Calculated properties

Formula & Symmetry & Method & Result \\
\hline
La₅In₂ & C2/c & r²SCAN & G 13 GPa; tensile modulus 36 GPa \\
Ti₃GeN & Pm-3m & r²SCAN & enthalpy of formation -1.02 eV atom⁻¹ \\
YFe(BO₃)₂ & R-3 & HSE06 & magnetization M 0.00 μB/atom \\
tellurite (TeO₂) & - & HSE06+D3 & magnetization M 0.00 μB/atom \\